Calculations on a Ca2Y2CAs2(11-20) slab (P-6m2, #187) (6.2-Å-thick slab) with PBEsol yield a mean NN distance of 2.553 Å, a film thickness measured between the outermost atomic centers of 4.673 Å and a minimum interatomic distance of 2.222 Å.
With PBEsol, we obtain for ordered AlSb0.5As0.5 (P-4m2, #115) (remark: doubtful) an average high-frequency dielectric constant of 11.30.
Calculations on a MnFeCoNi(110) slab (Pmm2, #25) (4.0-Å-thick slab) with LDA yield a DOS near EF (about ±0.2 eV) of 1.011 states/eV per atom, a near-EF spin polarization of -62.01 % and a maximum atom-resolved spin moment of 3.947 μ_B.
Calculations on WO3 (P4/nmm, #129) with PW91 yield a heat of formation of -2.25 eV atom⁻¹. As measured, WO3 (P21/c) has a formation enthalpy of -843.5 kJ/mol, or -2.186 eV/atom.
With PW91, we obtain for a rock-salt ScN(001) slab (Fm-3m, #225) (11.2-Å-thick slab) (remark: doubtful: it includes the strain energy of another functional's geometry) a surface energy γ of 1.17 J m⁻².
With r2SCAN, we obtain for a MgS(10-10) slab (P63mc, #186) (3.5-Å-thick slab) (remark: doubtful: it includes the strain energy of another functional's geometry) a surface energy γ of 0.49 J m⁻².
Calculations on a nanosheet of CdCl2 (R-3m, #166) (1-layer) with PBE+D3(BJ) (remark: doubtful) yield a hole effective mass (harmonic mean over directions) of 1.112 m_e.
Calculations on SrZrO2 (R3m, #160) with LDA (remark: doubtful: the gap is so narrow that the bands may be inverted) yield a conduction-band effective mass of 1.18 m_e.
With PBE+D3(BJ), we obtain for neutral antisite gallium on the tellurium sublattice (Ga_Te) (site 2 of 2) in In5GaTe2Se4 (P3m1, #156) (calculated in a cell of 36 atoms) (remark: doubtful) a net μ_spin per cell of 0.333 μ_B and a maximum atom-resolved spin moment of 0.027 μ_B.
Calculations on a neutral aluminum vacancy (V_Al) in Re2AlB2 (Cmmm, #65) (25-atom supercell, elemental reference states) with PBEsol yield a defect formation enthalpy ΔHf of 1.48 eV.
Calculations on a NiAl(11-20) slab (R-3m, #166) (6.8-Å-thick slab) with MACE-MPA-0 (machine-learned potential) yield a surface energy γ of 1.64 J m⁻².
Calculations on a fluorite-type PtAl2(111) slab (13.6-Å-thick slab) with r2SCAN yield a DOS near EF (about ±0.2 eV) of 0.430 states/eV per atom.
Calculations on a HfZrCN(11-20) slab (P3m1, #156) (4.8-Å-thick slab) with SevenNet-l3i5 (machine-learned potential) yield a surface energy γ of 2.56 J m⁻².
Calculations on MnBiSe2I (C2/m, #12) with PBEsol yield a magnetic moment per atom of 1.00 μB per atom.
Calculations on a sheet of Sb2S3 with rSCAN yield an E_vac − E_CBM of 4.30 eV.
With r2SCAN, we obtain for a neutral iodine vacancy (V_I) in ordered Cs0.75Rb0.25Br0.5I0.5 (R-3m, #166) (calculated in a cell of 32 atoms) a net μ_spin per cell of 1 μ_B and a maximum atom-resolved spin moment of 0.018 μ_B.
Calculations on BiInSe3 (R3m, #160) with LDA (remark: doubtful) yield a conduction-band effective mass of 0.22 m_e.
Calculations on an ordered NiGe0.5Si0.5(100) slab (Pmn21, #31) (5.1-Å-thick slab) with PBE yield an E_vac − EF of 4.51 eV.
Calculations on a PbCl2-type CaF2(001) slab (13.9-Å-thick slab) with PBE (remark: doubtful: it includes the strain energy of another functional's geometry) yield a surface energy γ of 0.47 J m⁻². In the lab, CaF2 (phase not stated) shows a surface energy of 0.45 J/m² (78 K).
Calculations on CaHfO2F2 (R3m, #160) with SevenNet-l3i5 (machine-learned potential) yield a V/N of 12.5 Å^3/atom.
Calculations on a Pt3Se4Te2(100) slab (C2/m, #12) (10.1-Å-thick slab) with MACE-MPA-0 (machine-learned potential) yield a surface energy γ of 0.60 J m⁻².
With PET-MAD-S 1.6+D3(BJ) (machine-learned potential), we obtain for a nanosheet of SnPtS2Se2 (C2/m, #12) (number of layers: 3) a cleavage energy Ecl of 0.35 J m⁻².
With PBEsol, we obtain for a tin dopant on a silicon site (Sn_Si) in FeB-type TiSi (Pnma, #62) (sublattice concentration 1/16) a lattice parameter a of 6.498 Å, a lattice parameter b of 3.653 Å, a c-axis lattice parameter of 4.997 Å, an average distance from the impurity site to the 9 nearest atoms of 2.684 Å and a relative variation of the volume per atom of 2.234 %.
Calculations on a gallium dopant on a carbon site (Ga_C) in CaZnC2O6 (R-3, #148) (sublattice concentration 1/8) with PW91 (remark: doubtful: it includes the strain energy of another functional's geometry) yield a ΔE_sub of 2.83 eV.